r²SCAN predicts that the manganese tantalum fluoride MnTaF6 (P4_2/mcm) has a largest spin moment on one atom of 4.620 μB.
GGA-PBEsol gives CuNi2O3 (I4/mmm) a calculated band gap of 0.0 eV.
MACE-MPA-0 (machine-learned potential) gives Hg6S5Se (P-3m1) a volume of 22 Å³ per atom.
LDA gives ordered Ge0.5Si0.5O2 (Cc) a calculated smallest direct gap of 4.352 eV.
WC predicts that WTi3CN3 (P3m1) (+1.5% uniaxial strain along [11-20]) has a density of states within about 0.2 eV of the Fermi level of 0.677 states/eV per atom.
HSE06@PBE predicts that H2Mg2SiO5 (Imm2) (+2% biaxial strain in the (001) plane) has a calculated band gap of 6.1 eV.
GGA-PBEsol gives the yttrium scandium gallium nitride Y2ScGaN4 (P2/m) a lowest optical phonon at the zone centre (negative if imaginary) of -75.18 cm⁻¹.
Measurements on CO2 (solid, Pa-3) find a refractive index of 1.41 (at 589 nm). r2SCAN+D3(BJ)-ATM gives beta-cristobalite-like CO2 a lowest optical phonon at the zone centre (negative if imaginary) of 360.5 cm⁻¹, a mean electronic relative permittivity of 3.090, a long-wavelength refractive index (mean over directions) of 1.758 and a birefringence (extraordinary less ordinary index) of -0.006.